Simulation summary

We ran r2SCAN+rVV10//rev-vdW-DF2 on the reaction CH2NH* → CH2N* + H* on Si-terminated HfSi(210) (axes b < c < a) (remark: the same calculation in rev-vdW-DF2 missed its lab check) and found that its activation barrier from the adsorbed reactant is 1.11 eV and its energy of the transition state relative to the gas-phase reactant is -0.91 eV.
We ran LC-ωPBE-D3(BJ)/SMD//B3LYP-D4 on the oxidation of the Si–H bond in the silicon cluster model Si(SiH3)F2–H by aqueous H2O2 (3 further explicit waters, etchant at 1 mol/L, multistep oxidation) (remark: this method missed its lab check; the change with temperature is unreliable) and found that its log10 of the Eyring rate per bond in s⁻¹ (80 °C, 1 mol/L of etchant) is -5.9.
When substitutional chromium on the indium site in cubic indium oxide (C2-symmetric In site, charge +1, 2 unpaired electrons, no free-carrier scattering, 1e20 defects/cm³) is calculated with HSE06 (partly with r2SCAN force constants) + T-matrix and Boltzmann transport (remark: the same calculation in r2SCAN missed its lab check on dopants that give free carriers; the defect's scattering is probably a little low; leaves out scattering by the defect's spin or reorientation), the lattice thermal conductivity at 300 K (with only the defect's force-constant change) is 12.1 W/(m K).
We ran HSE06 on r2SCAN geometries on an O atom (bonded to 4 Zn; 2.74 Å from the defect) at interstitial H (charge -1; as H on metal; nearest metals Zn at 1.7 Å, Zn at 1.7 Å, In at 2.6 Å, Zn at 2.8 Å and Zn at 3.0 Å) in a-InZnO (In:Zn = 1:3) (remark: such values missed their lab check; a learned potential made the glass; usually not the lowest form at this charge; includes a lasting rearrangement of the glass) and found that its quadrupole coupling C_Q of ¹⁷O is -2.34 MHz.
When the reaction N-Hf(NH2)(NEtMe)2* + NH3 → N-Hf(NH2)2(NEtMe)* + HNEtMe (co-reactant's ligand exchange; following N-H* + Hf(NEtMe)4 → N-Hf(NEtMe)3* + HNEtMe and then N-Hf(NEtMe)3* + NH3 → N-Hf(NH2)(NEtMe)2* + HNEtMe; the grafted Hf is bonded to one NH and one NH2 of the surface) on β-Si3N4(0001) with mixed NH2 (6.0 per nm²) and NH (6.0 per nm²) termination (1.50 nm² cell) is calculated with r2SCAN+rVV10 (remark: not checked against measurements), the adsorption energy before reaction (negative if bound) is -0.59 eV, the reaction energy (from the separated reactants to the separated products) is 0.44 eV, the reaction energy (from the separated reactants to the separated products, at the best site found) is 0.22 eV, the reaction energy (from the separated reactants to the adsorbed products, before desorption) is -0.14 eV and the desorption energy of the gaseous product is 0.58 eV.
We ran ωB97M-V//ωB97X-D3(BJ) on the gas-phase dissociation Sn(NHMe)4⁺ → Sn(NHMe)3 + NHMe⁺ (rearranged) (remark: not checked against measurements) and found that its dissociation energy at 0 K is 1.14 eV.
When the gas-phase reaction AsF3 + H2O → AsF2(OH) + HF is calculated with transition-state theory on PBE0-D3(BJ) (remark: not checked against measurements; the barrier from the reactants' complex may be much higher), the log10 of the rate per molecule in s⁻¹ under 100 Pa of the co-reactant (200 °C) is -4.9, the log10 of the rate per molecule in s⁻¹ under 100 Pa of the co-reactant (300 °C) is -3.5 and the log10 of the rate per molecule in s⁻¹ under 100 Pa of the co-reactant (400 °C) is -2.6.
We ran DFT-r2SCAN on an O vacancy holding one H (charge 0; with one electron trapped on metals) in a-InZnO (In:Zn = 1:2) (remark: not checked against measurements; a learned potential made the glass; such forms are almost never the stable ones; most sites may ionize in a larger cell) and found that its standard deviation of the whole ESR pattern from In, Ga and H hyperfine splittings (mean over 5 sites) is 239.2 mT, its standard deviation of the whole ESR pattern from In, Ga and H hyperfine splittings (lowest of 5 sites) is 6.8 mT, its standard deviation of the whole ESR pattern from In, Ga and H hyperfine splittings (highest of 5 sites) is 548.3 mT and its scatter (1σ) of the standard deviation of the whole ESR pattern from In, Ga and H hyperfine splittings (over 5 sites) is 198.4 mT.
When MoO2Cl2 adsorbed on a full inhibitor layer of acetylacetone (enol) (bound by Hacac + OH* → C5H7O2* + H2O; 3.6 per nm²) on a-Al2O3 with a surface OH coverage of 7.2 per nm² (1.11 nm² cell, gas at 10 Pa) is calculated with transition-state theory on r2SCAN+rVV10 (remark: not checked against measurements; one patch of a glass that a learned potential made; the slab has a lower form; with estimated vibrations), the log10 of the equilibrium fractional coverage by the intact molecule, ignoring reactions (400 °C) is -10.2.
We ran LAK on r2SCAN geometries on a Zn atom (bonded to 4 O at 1.90 to 2.04 Å) in a-InGaZnO4 cooled at a rate of 270 × 10¹² K/s (defect-free, quenched sample 5) (remark: such values missed their lab check; a learned potential made the glass) and found that its quadrupole coupling C_Q of ⁶⁷Zn is 17.6 MHz.
When the reaction Ir(cod)(Cp)* + O* → Ir(cod)* + cyclo[CH(O)CHCHCHCH]* on Ir(211) (cod: 1,5-cyclooctadiene) is calculated with harmonic transition-state theory on r2SCAN+rVV10//rev-vdW-DF2 (remark: the same calculation in rev-vdW-DF2 missed its lab check on barriers; the path may rise further; a much lower path may exist; only an estimate, as no saddle converged), the log10 of the forward rate constant in s⁻¹ (200 °C, per site at unit coverages) is -5.1, the log10 of the forward rate constant in s⁻¹ (300 °C, per site at unit coverages) is -2.1, the log10 of the forward rate constant in s⁻¹ (400 °C, per site at unit coverages) is 0.1 and the log10 of the backward rate constant in s⁻¹ (300 °C, per site at unit coverages) is -28.5.
We ran DFT-r2SCAN on interstitial O in an Mo(110)-electroded amorphous SiO2 stack with an areal O excess of 1.8 nm⁻² (3.3 Å inside the electrode from interface 1, 8.9×10¹³ per cm²) (remark: one site in one model) and found that its length of the O atom's shortest bond, to Mo is 1.98 Å and its Bader charge of the O atom is -1.29 e.